First-principles data

formula; symmetry; case; theory; V/N [Å³ per atom]
Ti14W4B4C17; P-3m1, trigonal; -; r²SCAN; 9.9
Hf3ZrSi4O16; P-4m2; -; r²SCAN; 10.8
BiAsO3; P2_1/c, monoclinic; -; r²SCAN+rVV10; 14.9
intermetallic TaCo2Ir; I4/mmm, tetragonal; -; r²SCAN; 13.1
Ti4AlSn2N2; P-6m2; -; r²SCAN; 15.0
intermetallic Rb2Sr2Ca5; P4/nmm, tetragonal; -; r²SCAN+rVV10; 57.1
Ba2Ge5N8; Pmn21; -; r²SCAN+rVV10; 14.3
scandium vanadium carbide Sc6V24C25; C2/m, monoclinic; -; r²SCAN; 10.4
Ag2Ni2Mo3O12; P212121; -; r²SCAN+U; 13.6
bismuth tungsten oxide Bi2W3O12; P6_3, hexagonal; -; r²SCAN+U+rVV10; 16.4
Cs6InGaNb8W8O48; P1, triclinic; without spin polarization; r²SCAN+U; 15.8
lanthanum neodymium oxide LaNd2O4; R-3m, rhombohedral; -; r²SCAN; 16.2